Simulation summary

According to r2SCAN, against HSE06's band edges, substitutional B on the Si site in BaSnSi5N8 (space group Cm) has a defect's donor level, below the conduction-band bottom of 3.92 eV, a defect's acceptor level, above the valence-band top of 1.48 eV and a defect's deepest level, from the nearer band edge of 1.48 eV.
According to r2SCAN, against HSE06's band edges, interstitial H in BSb (space group P63mc) has a defect's donor level, below the conduction-band bottom of 1.16 eV, a defect's acceptor level, above the valence-band top of 0.19 eV, a defect's deepest level, from the nearer band edge of 0.19 eV and a formation energy of interstitial H⁺ at the valence-band top of 2.28 eV.
At the r2SCAN, against HSE06's band edges level, the H interstitial in chalcopyrite BeSiAs2 (space group I-42d) shows a defect's donor level, below the conduction-band bottom of 0.80 eV, a defect's acceptor level, above the valence-band top of 0.85 eV, a defect's deepest level, from the nearer band edge of 0.80 eV and a formation energy of interstitial H⁺ at the valence-band top of 1.34 eV.
At the r2SCAN+rVV10, against HSE06's band edges level, the H interstitial in HgSc2F6 (mercury scandium fluoride) (space group Fd-3m) shows a defect's donor level, below the conduction-band bottom of 2.68 eV, a defect's acceptor level, above the valence-band top of 1.78 eV, a defect's deepest level, from the nearer band edge of 1.78 eV and a formation energy of interstitial H⁺ at the valence-band top of 0.47 eV.
At the r2SCAN+rVV10, against HSE06's band edges level, the H interstitial in ZnBe3Te4 (zinc beryllium telluride) (space group I-42m) shows a defect's donor level, below the conduction-band bottom of 1.91 eV, a defect's acceptor level, above the valence-band top of 0.81 eV, a defect's deepest level, from the nearer band edge of 0.81 eV and a formation energy of interstitial H⁺ at the valence-band top of 1.47 eV.
According to r2SCAN, against HSE06's band edges, the H interstitial in BeGa2SiAs4 (space group I-4) has a defect's donor level, below the conduction-band bottom of 0.89 eV, a defect's acceptor level, above the valence-band top of 0.80 eV, a defect's deepest level, from the nearer band edge of 0.80 eV and a formation energy of interstitial H⁺ at the valence-band top of 1.30 eV.
At the r2SCAN, against HSE06's band edges level, the Li interstitial in β-HfB2O5 shows a defect's donor level, below the conduction-band bottom of 0.93 eV and a defect's deepest level, from the nearer band edge of 0.93 eV.
According to r2SCAN, against HSE06's band edges, the H interstitial in KIrS2 (potassium iridium sulfide) (space group P-3m1) has a defect's donor level, below the conduction-band bottom of 1.18 eV, a defect's acceptor level, above the valence-band top of 1.27 eV and a defect's deepest level, from the nearer band edge of 1.18 eV.
At the r2SCAN+rVV10, against HSE06's band edges level, substitutional Be on the Al site in AgAlS2 (silver aluminum sulfide) (space group Pna2_1) shows a defect's donor level, below the conduction-band bottom of 3.13 eV, a defect's acceptor level, above the valence-band top of 0.24 eV and a defect's deepest level, from the nearer band edge of 0.24 eV.
According to r2SCAN+rVV10, against HSE06's band edges, the H interstitial in Ag3VTe4 (silver vanadium telluride) (space group P-43m) has a defect's donor level, below the conduction-band bottom of 1.08 eV, a defect's acceptor level, above the valence-band top of 0.41 eV, a defect's deepest level, from the nearer band edge of 0.41 eV and a formation energy of interstitial H⁺ at the valence-band top of 1.47 eV.
According to r2SCAN, against HSE06's band edges, an In substitutional in Ge (space group P4_32_12) has a defect's donor level, below the conduction-band bottom of 0.83 eV, a defect's deepest level, from the nearer band edge of 0.13 eV and a In's acceptor level above the valence-band top of 0.13 eV.
According to r2SCAN+rVV10, against HSE06's band edges, the H interstitial in Be2SnSiAs4 (space group Pc) has a defect's donor level, below the conduction-band bottom of 0.85 eV, a defect's acceptor level, above the valence-band top of 0.60 eV, a defect's deepest level, from the nearer band edge of 0.60 eV and a formation energy of interstitial H⁺ at the valence-band top of 1.32 eV.
According to r2SCAN+rVV10, against HSE06's band edges, substitutional Te on the I site in Cs2HfI6 (cesium hafnium iodide) (space group Fm-3m) has a defect's donor level, below the conduction-band bottom of 2.20 eV, a dopant acceptor level above the valence-band top of 1.40 eV and a defect's deepest level, from the nearer band edge of 1.40 eV.
At the r2SCAN, against HSE06's band edges level, the H interstitial in Cu2SiSe3 (space group Cc) shows a defect's donor level, below the conduction-band bottom of 0.78 eV, a defect's acceptor level, above the valence-band top of 0.36 eV, a defect's deepest level, from the nearer band edge of 0.36 eV and a formation energy of interstitial H⁺ at the valence-band top of 1.32 eV.
At the r2SCAN, against HSE06's band edges level, the H interstitial in t-LaVO4 shows a defect's donor level, below the conduction-band bottom of 1.00 eV, a defect's deepest level, from the nearer band edge of 1.00 eV and a formation energy of interstitial H⁺ at the valence-band top, from H2 gas of -2.17 eV.
According to r2SCAN, against HSE06's band edges, the H interstitial in AgCuZnSiTe4 (space group Pc) has a defect's donor level, below the conduction-band bottom of 0.84 eV, a defect's deepest level, from the nearer band edge of 0.26 eV, a defect's acceptor level, above the valence-band top of 0.26 eV and a formation energy of interstitial H⁺ at the valence-band top of 1.43 eV.